At the r²SCAN + one-dimensional multiphonon theory with HSE06 coupling level, V_Si in zircon (ZrSiO₄) (net magnetization 1 μB (q = -1), 0 μB (q = -2), metastable geometry for q = -1) (remark: one charge is never the lowest (negative U); other routes probably dominate; depends on where the coupling is taken; such values missed their lab check badly, and real capture can be far faster) shows a direct non-radiative multiphonon capture cross-section for holes at 300 K, defect initially in charge state -2 of 1.1e-14 cm². At the DFT (PBEsol) level, the band of the bend of OH bonded to Ga and In (the 2nd highest in wavenumber of 3 such; one mode per cell) at the reacting site before the step O-H* + AlMe3 → O-AlMe2* + CH4 on amorphous InGaZnO₄ surface with 6.9 OH groups per nm² (computational cell 1.2 nm² in area) (remark: such values missed their lab check in r2SCAN+rVV10; one small patch, and a learned potential made the glass) shows a harmonic frequency ω of 923 cm⁻¹. At the r²SCAN-D4//ωB97X-D3(BJ) level, the gas-phase reaction of InF₃ with (CH₃)₃CNH₂ to form In((CH₃)₃CNH)F₂ by proton transfer and HF elimination shows an enthalpy of reaction at 298 K of 19.7 kJ mol⁻¹. At the HSE06 ΔSCF on r²SCAN+rVV10 geometries level, an O atom (bonded to 2 H, and to Al of the surface; donating 2 H bonds to F) of intact adsorbed H2O on AlN(0001) with 3/4 ML of F (1 ML = one per top-layer Al atom) (surface coverage 1.00 nm⁻²) (remark: its lab check passed, but had no case like this; the slab has an unscreened polarization field; the slab's own field lowers the top's lines by roughly 0.55 eV against the substrate's; a bond of the surface opens) shows an O 1s binding energy (referenced to the vacuum level of the adsorbate-free surface, calibrated to one measured line) of 540.56 eV.